Ruddlesden–Popper Zr2Ba3O7, +3% shear strain between [110] and [001] | optB88-vdW | electron effective mass m*: 0.53 m_e
SD-Li2PNO2, +2% biaxial strain in the (010) plane | r²SCAN | electron effective mass m*: 0.57 m_e
Li4ClI3 (P3m1, trigonal) | PBE+D3(BJ) | electron effective mass m*: 0.39 m_e
Ge5SiN8 (I-4, tetragonal), +1% biaxial strain in the (001) plane | LDA | electron effective mass m*: 0.26 m_e
double perovskite barium zinc tungstate, -1.2% uniaxial strain along [110] | PBEsol (remark: doubtful) | electron effective mass m*: 1.44 m_e
ZnCdMg2O4 (Pm, monoclinic), +1.6% biaxial strain in the (001) plane | PBE | electron effective mass m*: 0.24 m_e
thallium bismuth sulfide (TlBiS2) (R-3m, rhombohedral) | r²SCAN | electron effective mass m*: 0.19 m_e
beta-iron tetraphosphide, -4.5% biaxial strain in the (001) plane | PBEsol | electron effective mass m*: 0.58 m_e
Al3AsSb2 (P3m1, trigonal) | PBEsol (remark: doubtful: the gap is so narrow that the bands may be inverted) | electron effective mass m*: 0.19 m_e
bismuth antimonate (BiSbO4) (Cmmm, orthorhombic) | rev-vdW-DF2 | electron effective mass m*: 0.37 m_e
Ga4In2P5As (Cm, monoclinic) | revPBE | electron effective mass m*: 0.12 m_e
MoWO6 (P2_1/m, monoclinic), +2% biaxial strain in the (001) plane | rev-vdW-DF2 | electron effective mass m*: 0.71 m_e
Ge4SSe2Te (Pm, monoclinic) | r2SCAN+rVV10 | electron effective mass m*: 0.28 m_e
Mo4SeTe7 (P3m1) | optB88-vdW | electron effective mass m*: 0.85 m_e
CdPbSSe (R3m, rhombohedral), +1.5% biaxial strain in the (0001) plane | LAK | electron effective mass m*: 0.27 m_e
In2SiGeO7 (Cm, monoclinic), on the lattice of Y2SiGeO7 | PBEsol | electron effective mass m*: 0.26 m_e